First-principles data

At the rev-vdW-DF2 level, CH2C(C)CH adsorbed on Ru(10-15) shows a minimum adsorbate–surface C–Ru distance of 1.96 Å, a largest C-C bond length inside the adsorbate of 1.47 Å and a longest C-H bond length in the adsorbate of 1.10 Å.